formula	symmetry	system	functional	N(E) within ~0.2 eV of EF [states/eV per atom]
Mg3Zr4	P63/m	(0001) surface, 9.9 Å film	rev-vdW-DF2	1.099